First-principles data

| crystal | space group | functional | shear modulus [GPa] | Young's modulus [GPa] |
|---|---|---|---|---|
| Na2VCl6 | P-3 | r²SCAN+rVV10 | 6 | 16 |